Computed values

We ran DFT (LDA) on a (111)-oriented AuCu3-type Pu₃Ga surface (10.3 Å film) (remark: not the ground state) and found that its E_surf is 1.43 J/m². When a (101̄1)-oriented Fe₂Co₃ surface (R3̄m) (4.2 Å film) is calculated with MEAM (force field) (remark: not the ground state), the E_surf is 2.24 J/m².